DFT results

## zinc-blende indium phosphide, substitutional Ga on the P site, charge -1, spin 1/2, about C1 symmetry, nucleus: P with 4 In at 2.56 to 2.58 Å, 4.21 Å from the atom with the most spin
r2SCAN on HSE06 geometries results
remark: the isotropic part lacks core polarization
A_iso(³¹P): 89.4 MHz
³¹P dipolar HFC A_dip (A∥ = A_iso + 2A_dip): 22.3 MHz

## cubic gallium phosphide, Te–O complex (Te_P–O_P), charge +1, spin 1/2, about C1 symmetry, nucleus: P with 4 Ga at 2.34 to 2.36 Å, 2.36 Å from the atom with the most spin
DD-PBE0 on HSE06 geometries results
remark: this charge is never the stable one; the isotropic part lacks core polarization
A_iso(³¹P): 67.1 MHz
³¹P dipolar HFC A_dip (A∥ = A_iso + 2A_dip): 13.0 MHz

## zircon-type hafnium silicate, Ti–P complex (Ti_Hf–P_Si), charge -3, spin 1, about C1 symmetry, nucleus: P with 3 O at 1.56 to 1.60 Å and 1 Si at 2.33 Å, part of the defect, 2.88 Å from the atom with the most spin
r2SCAN on HSE06 geometries results
remark: the isotropic part lacks core polarization
A_iso(³¹P): 2.52 MHz
³¹P dipolar HFC A_dip (A∥ = A_iso + 2A_dip): 1.99 MHz

## wurtzite GaN (P63mc), Ca on Ga's site next to P on N's site, charge 0, spin 1/2, about C3v symmetry, nucleus: P with 3 Ga at 2.23 Å and 1 Ca at 2.61 Å, part of the defect and with the most spin
DD-PBE0 on HSE06 geometries results
remark: the isotropic part lacks core polarization
A_iso(³¹P): 85.5 MHz
³¹P dipolar HFC A_dip (A∥ = A_iso + 2A_dip): 237 MHz